DFT results

Within HSE06 ΔSCF on r²SCAN geometries, the Si–S complex (Si_C–S_C) in 4H-silicon carbide (4H polytype, charge 0, on the C site with 4 Si at 1.88 to 1.90 Å and the C site with 4 Si at 1.89 Å, atom: S with 4 Si at 2.14 to 2.46 Å, part of the defect) (remark: such values missed their lab check, which had only other elements) is found to have a core-level S 2p binding-energy shift (relative to S on C's site at charge +2) of -1.43 eV.
Within HSE06 ΔSCF on r²SCAN geometries, the Sb–S complex (Sb_Ge–S_Ge) in α-germanium (at the measured lattice, charge +1, atom: S with 3 Ge at 2.39 Å, part of the defect) (remark: such values missed their lab check, which had only other elements; one k-point can split like atoms by about 0.3 eV) is found to have a core-level S 2p binding-energy shift (relative to S on Ge's site at charge 0) of 0.15 eV.
The Na–Na complex (Na_Zn–Na_Zn) in zinc-blende ZnS (charge 0, atom: S with 1 S at 2.10 Å, 2 Zn at 2.40 Å and 1 Na at 2.61 Å, 2.1 Å from the defect) was studied in PBEsol ΔSCF on r²SCAN geometries (remark: such values missed their lab check, which had only other elements; less sure, as charge may have moved towards the hole), where its core-level S 2p binding-energy shift (relative to the perfect crystal) equals 0.90 eV.